r²SCAN-D4//PBE0-D3(BJ) gives the gas-phase reaction SiH3(NHiPr) → SiH2 + iPrNH2 (remark: not checked against measurements) a reaction enthalpy at 298 K of 289.9 kJ mol⁻¹.